Fe1 Ga1 Ni2 (space group P4/mmm), pressurized to 2.5 GPa
functional: mTASK
DOS near E_F (about ±0.2 eV): 0.359 states/eV per atom
mean carrier speed at the Fermi energy: 5.116 10⁵ m/s
near-E_F spin polarization: -9.42 %
largest on-site spin moment: 3.027 μ_B

Mo5 N3 W1 (space group P3m1), +3% (0001) biaxial strain, out-of-plane dimension fixed
functional: HSE06 hybrid DFT
DOS near E_F (about ±0.2 eV): 0.417 states/eV per atom
E_strain: 50.54 meV/atom
half-trace of the in-plane stress tensor (compression negative): 21.33 GPa

Ca1 Ir1 Ni1 (space group Imma)
functional: r2SCAN meta-GGA
DOS near E_F (about ±0.2 eV): 0.670 states/eV per atom

La2 Ni1 O6 Sn1 (space group P4/mmm), pressurized to 6 GPa
functional: AM05
DOS near E_F (about ±0.2 eV): 0.167 states/eV per atom
near-E_F spin polarization: 9.91 %
largest on-site spin moment: 0.376 μ_B

Y2Al3Si2 (space group C2/m)
functional: DFT-LDA
DOS near E_F (about ±0.2 eV): 0.302 states/eV per atom

C2 Hf2 N1 V1 (space group Imm2), at the lattice parameters of Hf2NbC2N
functional: r2SCAN+SOC
DOS near E_F (about ±0.2 eV): 0.432 states/eV per atom

W1 Zr8 (space group I4/mmm), biaxially strained by -1% in the (001) plane
functional: HSE06 hybrid DFT
DOS near E_F (about ±0.2 eV): 1.316 states/eV per atom

C2 Mo3 (space group P4/mbm), at the lattice parameters of Mo3B2
functional: DFT (PBEsol)
DOS near E_F (about ±0.2 eV): 0.759 states/eV per atom